Simulation summary

amorphous InGaZnO_x (In/Ga/Zn molar ratio 5/1/6), O atom (bonded to 1 In and 3 Zn; 2.64 Å from the defect) at an O vacancy holding two H (charge 0; as two H on metals; the missing O was bonded to 1 In and 3 Zn; nearest metals Zn at 1.9 Å, Zn at 1.9 Å, In at 2.1 Å, Zn at 2.2 Å and In at 3.6 Å)
functional: HSE06 on r²SCAN geometries
remark: such values missed their lab check; a learned potential made the glass
¹⁷O quadrupole coupling constant (C_Q): 4.58 MHz

amorphous InGaZnO_x (In/Ga/Zn molar ratio 4/2/3), O atom (bonded to 1 In, 1 Ga and 2 Zn; 3.10 Å from the defect) at interstitial H (charge -1; as a hydroxyl; nearest metals Zn at 2.4 Å, Zn at 2.6 Å, Ga at 2.7 Å, In at 2.8 Å and In at 2.8 Å)
functional: LAK on r²SCAN geometries
remark: such values missed their lab check; a learned potential made the glass; metals trap two of the electrons, and in HSE06 such forms are almost never as stable as charge +1
¹⁷O quadrupole coupling constant (C_Q): 2.22 MHz

amorphous InGaZnO4 of low density (5.24 g/cm³), O atom (bonded to 1 In and 2 Zn; 3.63 Å from the defect) at an O vacancy (charge 0; the missing O was bonded to 2 Ga and 1 Zn; nearest metals Ga at 1.7 Å, Ga at 1.8 Å, Zn at 1.9 Å, Zn at 2.9 Å and Zn at 3.6 Å)
functional: LAK on r²SCAN geometries
remark: such values missed their lab check; a learned potential made the glass
¹⁷O quadrupole coupling constant (C_Q): 3.60 MHz

amorphous-phase In2O3, O atom (bonded to 4 In; 2.95 Å from the defect) (the lower in coupling of 2 such) at interstitial H (charge -1; as H on metal; nearest metals In at 1.8 Å, In at 1.9 Å, In at 2.8 Å, In at 2.9 Å and In at 3.5 Å)
functional: LAK on r²SCAN geometries
remark: such values missed their lab check; a learned potential made the glass; usually not the lowest form at this charge
¹⁷O quadrupole coupling constant (C_Q): -1.77 MHz

amorphous InGaZnO_x (In/Ga/Zn molar ratio 1/2/1), O atom (bonded to 1 In, 1 Ga and 2 Zn; 3.50 Å from the defect) at an O vacancy (charge +2; the missing O was bonded to 2 Ga and 1 Zn; nearest metals Zn at 2.2 Å, Ga at 2.3 Å, Ga at 2.6 Å, Zn at 3.3 Å and Zn at 3.5 Å)
functional: HSE06 on r²SCAN geometries
remark: such values missed their lab check; a learned potential made the glass; the sign means little, as η is near 1
¹⁷O quadrupole coupling constant (C_Q): 1.94 MHz

amorphous InGaZnO_x (In/Ga/Zn molar ratio 4/1/1), O atom (bonded to 3 In; 2.81 Å from the defect) at interstitial H (charge -1; as H on metal; nearest metals In at 1.8 Å, In at 2.0 Å, In at 2.4 Å, In at 3.2 Å and In at 3.6 Å)
functional: HSE06 on r²SCAN geometries
remark: such values missed their lab check; a learned potential made the glass; the structure isn't a minimum in HSE06; usually not the lowest form at this charge; includes a lasting rearrangement of the glass
¹⁷O quadrupole coupling constant (C_Q): 5.19 MHz

amorphous In-Ga-Zn oxide (In:Ga:Zn = 1:1:2), O atom (bonded to 2 In, 1 Ga and 1 Zn; 2.47 Å from the defect) at interstitial H (charge -1; as H on metal; nearest metals Ga at 1.7 Å, In at 1.9 Å, Zn at 2.7 Å, In at 3.1 Å and Zn at 3.2 Å)
functional: r²SCAN
remark: such values missed their lab check; a learned potential made the glass; usually not the lowest form at this charge
¹⁷O quadrupole coupling constant (C_Q): -2.39 MHz
ηQ: 0.55

amorphous InZnO_x (In/Zn = 1/5), O atom (bonded to 1 In and 3 Zn; 2.33 Å from the defect) at interstitial H (charge -1; as H on metal; nearest metals Zn at 1.6 Å, Zn at 1.7 Å, Zn at 2.7 Å, Zn at 2.8 Å and In at 2.8 Å)
functional: HSE06 on r²SCAN geometries
remark: such values missed their lab check; a learned potential made the glass; usually not the lowest form at this charge
¹⁷O quadrupole coupling constant (C_Q): -2.88 MHz

amorphous-phase Ga2O3, O atom (bonded to 4 Ga; 2.87 Å from the defect) at an O vacancy holding one H (charge +1; as H on metal; the missing O was bonded to 3 Ga; nearest metals Ga at 1.7 Å, Ga at 1.9 Å, Ga at 2.5 Å, Ga at 3.1 Å and Ga at 3.5 Å)
functional: HSE06 on r²SCAN geometries
remark: such values missed their lab check; a learned potential made the glass
¹⁷O quadrupole coupling constant (C_Q): -1.91 MHz

amorphous In-Ga oxide (In:Ga = 1:2), O atom (bonded to 4 Ga; 3.54 Å from the defect) at interstitial H (charge -1; as a hydroxyl; nearest metals Ga at 2.4 Å, In at 2.5 Å, In at 2.8 Å, Ga at 2.9 Å and Ga at 3.0 Å)
functional: r²SCAN
remark: such values missed their lab check; a learned potential made the glass; it may ionize in a larger cell; metals trap two of the electrons, and in HSE06 such forms are almost never as stable as charge +1
¹⁷O quadrupole coupling constant (C_Q): 1.93 MHz
ηQ: 0.64

amorphous InGaZnO_x (In/Ga/Zn molar ratio 1/3/2), O atom (bonded to 2 Ga and 1 Zn; 3.50 Å from the defect) at an O vacancy holding two H (charge 0; as two H on metals; the missing O was bonded to 2 Ga and 1 Zn; nearest metals Ga at 1.9 Å, Ga at 2.0 Å, Zn at 2.2 Å, Ga at 3.1 Å and Ga at 3.2 Å)
functional: HSE06 on r²SCAN geometries
remark: such values missed their lab check; a learned potential made the glass
¹⁷O quadrupole coupling constant (C_Q): 4.67 MHz

amorphous GaZnO_x (Ga/Zn = 1/5), O atom (bonded to 3 Zn at 1.83 to 1.95 Å), defect-free, quenched sample 1
functional: LAK on r²SCAN geometries
remark: such values missed their lab check; a learned potential made the glass
¹⁷O quadrupole coupling constant (C_Q): 6.01 MHz

amorphous InGaZnO_x (In/Ga/Zn molar ratio 2/2/1), O atom (bonded to 3 In and 1 Ga; 2.56 Å from the defect) at interstitial H (charge -1; as a hydroxyl; nearest metals Ga at 2.4 Å, In at 2.6 Å, In at 2.6 Å, In at 2.6 Å and In at 2.9 Å)
functional: LAK on r²SCAN geometries
remark: such values missed their lab check; a learned potential made the glass; it may ionize in a larger cell; metals trap two of the electrons, and in HSE06 such forms are almost never as stable as charge +1
¹⁷O quadrupole coupling constant (C_Q): 3.06 MHz

amorphous In-Ga-Zn oxide (In:Ga:Zn = 1:4:1), O atom (bonded to 1 Ga and 2 Zn at 1.83 to 1.94 Å), defect-free, quenched sample 1
functional: r²SCAN
remark: such values missed their lab check; a learned potential made the glass
¹⁷O quadrupole coupling constant (C_Q): 5.53 MHz
ηQ: 0.48

amorphous InGaO_x (In/Ga = 1/5), O atom (bonded to 2 In and 1 Ga; to 2 In and 2 Ga without the defect; 2.73 Å from the defect) at interstitial H (charge -1; as a hydroxyl; nearest metals Ga at 2.4 Å, Ga at 2.4 Å, In at 2.5 Å, In at 2.6 Å and Ga at 3.0 Å)
functional: HSE06 on r²SCAN geometries
remark: such values missed their lab check; a learned potential made the glass; metals trap two of the electrons, and in HSE06 such forms are almost never as stable as charge +1
¹⁷O quadrupole coupling constant (C_Q): 4.96 MHz

amorphous InGaO_x (In/Ga = 1/1), O atom (bonded to 2 In and 1 Ga; 3.73 Å from the defect) at an O vacancy holding one H (charge -1; as H on metal; the missing O was bonded to 3 In and 1 Ga; nearest metals Ga at 1.7 Å, In at 1.8 Å, In at 2.5 Å, Ga at 3.6 Å and Ga at 3.7 Å)
functional: LAK on r²SCAN geometries
remark: such values missed their lab check; a learned potential made the glass; metals trap two of the electrons, and in HSE06 such forms are almost never as stable as charge +1
¹⁷O quadrupole coupling constant (C_Q): 3.62 MHz

amorphous InGaZnO_x (In/Ga/Zn molar ratio 2/1/1), O atom (bonded to 3 In; 3.32 Å from the defect) at an O vacancy holding one H (charge +1; as H on metal; the missing O was bonded to 2 In and 2 Zn; nearest metals Zn at 2.0 Å, In at 2.2 Å, In at 2.2 Å, Zn at 2.5 Å and Zn at 3.5 Å)
functional: HSE06 on r²SCAN geometries
remark: such values missed their lab check; a learned potential made the glass
¹⁷O quadrupole coupling constant (C_Q): 4.54 MHz

amorphous InGaZnO_x (In/Ga/Zn molar ratio 1/1/4), O atom (bonded to 1 In, 1 Ga and 1 Zn; 3.67 Å from the defect) at an O vacancy (charge 0; the missing O was bonded to 4 Zn; nearest metals Zn at 1.7 Å, Zn at 1.8 Å, Zn at 2.0 Å, Zn at 2.1 Å and Zn at 2.8 Å)
functional: LAK on r²SCAN geometries
remark: such values missed their lab check; a learned potential made the glass; the sign means little, as η is near 1
¹⁷O quadrupole coupling constant (C_Q): -3.80 MHz

amorphous InZnO_x (In/Zn = 1/3), O atom (bonded to 2 In and 2 Zn; 3.15 Å from the defect) at interstitial H (charge +1; as a hydroxyl; nearest metals Zn at 2.3 Å, In at 2.7 Å, Zn at 2.7 Å, Zn at 2.8 Å and In at 2.8 Å)
functional: HSE06 on r²SCAN geometries
remark: such values missed their lab check; a learned potential made the glass
¹⁷O quadrupole coupling constant (C_Q): 3.84 MHz

amorphous InGaO_x (In/Ga = 2/1), O atom (of a hydroxyl; neighbours Ga at 1.83 Å (which has 4 O), In at 2.16 Å (6 O); H at 0.979 Å; 0.98 Å from the defect) at interstitial H (charge -1; as a hydroxyl; nearest metals Ga at 2.3 Å, In at 2.6 Å, Ga at 2.7 Å, In at 3.0 Å and Ga at 3.5 Å)
functional: LAK on r²SCAN geometries
remark: such values missed their lab check; a learned potential made the glass; it may ionize in a larger cell; metals trap two of the electrons, and in HSE06 such forms are almost never as stable as charge +1; includes a lasting rearrangement of the glass; the sign means little, as η is near 1
¹⁷O quadrupole coupling constant (C_Q): -5.98 MHz
ηQ: 0.93

amorphous InGaZnO_x (In/Ga/Zn molar ratio 5/1/3), O atom (bonded to 3 In and 1 Zn at 1.98 to 2.26 Å), defect-free, quenched sample 4
functional: LAK on r²SCAN geometries
remark: such values missed their lab check; a learned potential made the glass
¹⁷O quadrupole coupling constant (C_Q): 2.33 MHz

amorphous InZnO_x (In/Zn = 5/1), O atom (bonded to 2 In and 2 Zn at 1.95 to 2.26 Å), defect-free, quenched sample 1
functional: r²SCAN
remark: such values missed their lab check; a learned potential made the glass
¹⁷O quadrupole coupling constant (C_Q): 3.27 MHz
ηQ: 0.66

amorphous In-Zn oxide (In:Zn = 1:2), O atom (bonded to 3 In; to 3 In and 1 Zn without the defect; 2.76 Å from the defect) at an O vacancy holding one H (charge -1; as H on metal; the missing O was bonded to 1 In and 3 Zn; nearest metals In at 1.9 Å, Zn at 1.9 Å, Zn at 2.3 Å, Zn at 2.4 Å and Zn at 3.6 Å)
functional: r²SCAN
remark: such values missed their lab check; a learned potential made the glass; it may ionize in a larger cell; metals trap two of the electrons, and in HSE06 such forms are almost never as stable as charge +1
¹⁷O quadrupole coupling constant (C_Q): 1.50 MHz
ηQ: 0.89

amorphous In-Zn oxide (In:Zn = 2:1), O atom (bonded to 2 In and 2 Zn; 3.82 Å from the defect) at interstitial H (charge -1; as a hydroxyl; nearest metals In at 2.3 Å, Zn at 2.3 Å, In at 2.4 Å, In at 2.5 Å and In at 2.9 Å)
functional: r²SCAN
remark: such values missed their lab check; a learned potential made the glass; it may ionize in a larger cell; metals trap two of the electrons, and in HSE06 such forms are almost never as stable as charge +1; includes a lasting rearrangement of the glass
¹⁷O quadrupole coupling constant (C_Q): 3.87 MHz
ηQ: 0.27

amorphous GaZnO_x (Ga/Zn = 5/1), O atom (bonded to 3 Ga at 1.84 to 1.96 Å), defect-free, quenched sample 1
functional: HSE06 on r²SCAN geometries
remark: such values missed their lab check; a learned potential made the glass
¹⁷O quadrupole coupling constant (C_Q): 5.80 MHz

amorphous InGaZnO_x (In/Ga/Zn molar ratio 3/1/2), O atom (bonded to 3 In and 1 Zn; 3.42 Å from the defect) at an O vacancy (charge +2; the missing O was bonded to 2 In and 1 Ga; nearest metals In at 2.2 Å, In at 2.5 Å, Ga at 3.0 Å, Ga at 3.1 Å and In at 3.3 Å)
functional: HSE06 on r²SCAN geometries
remark: such values missed their lab check; a learned potential made the glass; includes a lasting rearrangement of the glass; the sign means little, as η is near 1
¹⁷O quadrupole coupling constant (C_Q): 1.90 MHz

amorphous InGaZnO_x (In/Ga/Zn molar ratio 2/1/3), O atom (bonded to 2 In, 1 Ga and 1 Zn; 3.61 Å from the defect) at interstitial H (charge +1; as a hydroxyl; nearest metals Ga at 2.4 Å, In at 2.6 Å, In at 2.7 Å, In at 2.8 Å and In at 3.1 Å)
functional: LAK on r²SCAN geometries
remark: such values missed their lab check; a learned potential made the glass
¹⁷O quadrupole coupling constant (C_Q): -2.16 MHz